{"compound": "Mn2Ni5Ga", "space_group": "I4/mmm", "method": "DFT (r2SCAN)", "net magnetic moment μ [Bohr magnetons per atom]": 0.0}
{"compound": "Ag2CoGe2Te5", "space_group": "Pca21", "method": "r2SCAN+rVV10", "remark": "the magnetic order is undecided", "net magnetic moment μ [Bohr magnetons per atom]": 0.1}
{"compound": "Pd9Pt6Cu17", "space_group": "Fm-3m", "method": "DFT (r2SCAN)", "net magnetic moment μ [Bohr magnetons per atom]": 0.0}
{"compound": "Co2Sb2O5", "space_group": "Pnnm", "method": "r2SCAN+U+rVV10", "net magnetic moment μ [Bohr magnetons per atom]": 0.0}
{"compound": "MoMn2C", "space_group": "Cmcm", "method": "DFT (PBEsol)", "net magnetic moment μ [Bohr magnetons per atom]": 0.0}
{"compound": "Mn4O5(OH)3", "space_group": "Pm", "method": "r2SCAN+U", "net magnetic moment μ [Bohr magnetons per atom]": 0.0}
{"compound": "Cs3RbCr3GeBr6Cl6", "space_group": "R-3m", "method": "r2SCAN+rVV10", "net magnetic moment μ [Bohr magnetons per atom]": 0.6}
{"compound": "Ge2Te", "space_group": "P-3m1", "method": "r2SCAN+rVV10", "net magnetic moment μ [Bohr magnetons per atom]": 0.0}
{"compound": "Ca3Co5AlSi6", "space_group": "Imm2", "method": "DFT (r2SCAN)", "net magnetic moment μ [Bohr magnetons per atom]": 0.0}
{"compound": "YMgO", "space_group": "Cmce", "method": "DFT (r2SCAN)", "net magnetic moment μ [Bohr magnetons per atom]": 0.0}
{"compound": "Ta2PbSe", "space_group": "P4/nmm", "method": "DFT (r2SCAN)", "net magnetic moment μ [Bohr magnetons per atom]": 0.0}
{"compound": "Pd6S", "space_group": "P-31c", "method": "DFT (r2SCAN)", "net magnetic moment μ [Bohr magnetons per atom]": 0.0}